Computed values

HSE06 run on SrAg2SiSSe3 (space group P1, #1), neutral selenium vacancy defect (site 3 of 3), 32-atom host supercell finished: mean outward displacement of first-shell atoms from the defect site = -0.576 Å, largest displacement magnitude among host-lattice atoms = 1.561 Å
r²SCAN run on NiPt (space group C2/m, #12), neutral nickel vacancy defect (next to 4 Ni and 8 Pt), 32-atom host supercell finished: mean outward displacement of first-shell atoms from the defect site = -0.009 Å, largest displacement magnitude among host-lattice atoms = 0.036 Å
r²SCAN run on HfTi2Ge2 (space group P4/mbm, #127), neutral hafnium vacancy defect, 30-atom host supercell finished: mean outward displacement of first-shell atoms from the defect site = -0.077 Å, largest displacement magnitude among host-lattice atoms = 0.121 Å
HSE06 run on Cr2TiO4 (space group Fddd, #70), neutral chromium on the titanium site, 28-atom host supercell finished: mean outward displacement of first-shell atoms from the defect site = -0.044 Å, largest displacement magnitude among host-lattice atoms = 0.050 Å
r²SCAN run on Sr3HfNb2O9 (space group P4/mmm), neutral Sr vacancy (site 1 of 2), 30-atom cell finished: mean outward displacement of first-shell atoms from the defect site = 0.085 Å, largest displacement magnitude among host-lattice atoms = 0.221 Å
r²SCAN run on KAcSeTe (space group R3m), neutral Ac-on-K antisite, 28-atom cell finished: mean outward displacement of first-shell atoms from the defect site = -0.165 Å, largest displacement magnitude among host-lattice atoms = 0.210 Å
r²SCAN run on Pd4Au3Al (space group I4/mmm, #139), neutral gold vacancy defect (next to 4 Al and 8 Pd), 32-atom host supercell finished: mean outward displacement of first-shell atoms from the defect site = -0.102 Å, largest displacement magnitude among host-lattice atoms = 0.168 Å
r2SCAN+rVV10 run on TaW3S5Te3 (space group Pm, #6), neutral tantalum on the tellurium site (site 2 of 3), 24-atom host supercell finished: mean outward displacement of first-shell atoms from the defect site = -0.038 Å, largest displacement magnitude among host-lattice atoms = 0.235 Å
r²SCAN run on Nb4AgSnC2 (space group P-6m2, #187), neutral silver vacancy defect, 32-atom host supercell finished: mean outward displacement of first-shell atoms from the defect site = -0.012 Å, largest displacement magnitude among host-lattice atoms = 0.053 Å
r²SCAN run on Mo2Si3C5 (space group Cm, #8), neutral molybdenum vacancy defect, 30-atom host supercell finished: mean outward displacement of first-shell atoms from the defect site = 0.124 Å, largest displacement magnitude among host-lattice atoms = 0.244 Å
r²SCAN run on Ti2Co2Cu2GaAl (space group P-4m2, #115), neutral gallium on the copper site, 32-atom host supercell finished: mean outward displacement of first-shell atoms from the defect site = 0.050 Å, largest displacement magnitude among host-lattice atoms = 0.067 Å
r²SCAN run on Mg2LaSi2 (space group I4/mmm, #139), neutral magnesium vacancy defect, 25-atom host supercell finished: mean outward displacement of first-shell atoms from the defect site = -0.042 Å, largest displacement magnitude among host-lattice atoms = 0.122 Å
r²SCAN run on Mg2CdZn5O8 (space group P3m1, #156), neutral zinc vacancy defect (site 1 of 5), 64-atom host supercell finished: mean outward displacement of first-shell atoms from the defect site = 0.186 Å, largest displacement magnitude among host-lattice atoms = 0.231 Å
r2SCAN+D3(BJ) run on ZrSn2SSe5 (space group Cm, #8), neutral sulfur on the tin site (next to 2 S and 4 Se), 27-atom host supercell finished: mean outward displacement of first-shell atoms from the defect site = -0.046 Å, largest displacement magnitude among host-lattice atoms = 0.174 Å
r²SCAN run on Cd7S3SeTe3 (space group R3m), neutral Cd vacancy (site 7 of 7), 42-atom cell finished: mean outward displacement of first-shell atoms from the defect site = 0.082 Å, largest displacement magnitude among host-lattice atoms = 0.175 Å
r²SCAN run on NbRu3Al2 (space group P4/mmm, #123), neutral aluminum vacancy defect, 24-atom host supercell finished: mean outward displacement of first-shell atoms from the defect site = -0.023 Å, largest displacement magnitude among host-lattice atoms = 0.063 Å
r²SCAN run on Ta8Al (space group I4/mmm), neutral Ta vacancy (next to 2 Al and 12 Ta), 27-atom cell finished: mean outward displacement of first-shell atoms from the defect site = -0.025 Å, largest displacement magnitude among host-lattice atoms = 0.172 Å
r²SCAN run on cubic Hf3N4 (space group I-43d), neutral N vacancy, 28-atom cell finished: mean outward displacement of first-shell atoms from the defect site = 0.003 Å, largest displacement magnitude among host-lattice atoms = 0.109 Å
r²SCAN run on Mg2CoAl3 (space group P63/mmc, #194), neutral magnesium vacancy defect, 36-atom host supercell finished: mean outward displacement of first-shell atoms from the defect site = -0.001 Å, largest displacement magnitude among host-lattice atoms = 0.156 Å
r²SCAN run on SrAu10Zn2 (space group P-1, #2), neutral gold vacancy defect (site 3 of 6), 26-atom host supercell finished: mean outward displacement of first-shell atoms from the defect site = -0.077 Å, largest displacement magnitude among host-lattice atoms = 0.328 Å
r²SCAN run on MgCd7S4Se4 (space group P1, #1), neutral cadmium vacancy defect (site 3 of 7), 32-atom host supercell finished: mean outward displacement of first-shell atoms from the defect site = -0.064 Å, largest displacement magnitude among host-lattice atoms = 0.187 Å
HSE06 run on TaNbV2O10 (space group P1, #1), neutral oxygen vacancy defect (site 1 of 10), 28-atom host supercell finished: mean outward displacement of first-shell atoms from the defect site = 0.736 Å, largest displacement magnitude among host-lattice atoms = 0.736 Å
r²SCAN run on SiGe (space group R3m, #160), neutral silicon vacancy defect (site 8 of 8), 48-atom host supercell finished: mean outward displacement of first-shell atoms from the defect site = -0.260 Å, largest displacement magnitude among host-lattice atoms = 0.459 Å
r²SCAN run on AgCu8In3 (space group P3m1, #156), neutral indium vacancy defect (next to 12 Cu and 4 In), 36-atom host supercell finished: mean outward displacement of first-shell atoms from the defect site = -0.054 Å, largest displacement magnitude among host-lattice atoms = 0.309 Å